We ran PBEsol on HSE06 geometries on a magnesium–germanium defect pair (Mg(Al)–Ge(Al)) in corundum (aluminium oxide) (charge +1, spin 1/2, about C1 symmetry, nucleus: O with 4 Al at 1.86 to 1.97 Å, 2.45 Å from the atom with the most spin) (remark: HSE06, which gave the structure, may spread the hole too far) and found that its Fermi contact hyperfine coupling a_iso of ¹⁷O is -5.48 MHz, its ¹⁷O dipolar hyperfine coupling T (A∥ = a_iso + 2T) is -14.2 MHz, its ¹⁷O NQCC is 2.32 MHz and its site spin magnetisation (Voronoi-cell integration) is 0.086 electrons. We ran r²SCAN on r²SCAN+rVV10 geometries on an O atom (bonded to C and Si; one of 3 alike) of intact adsorbed Si(OEt)4 on clean (100) surface of germanium with p(2×2) ordering of buckled dimers (0.78 nm⁻² coverage) and found that its initial-state Bader charge of O (no core hole) is -1.39 e, its net Bader charge of the core-ionized oxygen atom, core-hole charge included is -0.78 e, its adsorbate Bader electron gain in the core-hole state (overstates charge transfer) is 0.12 and its range of initial-state O 1s core-level shifts among like atoms (max − min) is 0.10 eV.